Computed values

Calculations on a Si_O center in cuprite (dicopper oxide) with DFT-r2SCAN yield a nearest-neighbour distance dNN of Si (neighbour: Cu), charge +2 of 2.14 angstrom, a Si dopant offset from the lattice site at q = +2 of 0.99 angstrom, a nearest-neighbour distance dNN of Si (neighbour: Cu), charge +1 of 2.19 angstrom, a Si dopant offset from the lattice site at q = +1 of 1.12 angstrom, a nearest-neighbour distance dNN of Si (neighbour: O), charge 0 of 1.60 angstrom and a Si dopant offset from the lattice site at q = 0 of 0.60 angstrom.